First-principles data

[HSE06 ΔSCF on r2SCAN+rVV10 geometries] pristine β-Si3N4(0001), surface Si atom (bonded to 3 N, and to Cl of the adsorbate; 0.3 Å below the adsorbate-free surface's top heavy atom) beside reacted BCl3 (split into BCl2 (on N and Si) and Cl (on Si)), at a coverage of 0.67/nm² (remark: its lab check passed, but had no case like this; the surface is metastable, as it has a lower form; other products may be lower): binding energy Eb of the silicon 2p3/2 level with respect to the vacuum level of the surface without adsorbates (calibrated to one measured line) = 107.40 eV, Si 2p3/2 BE shift from the substrate signal = 0.59 eV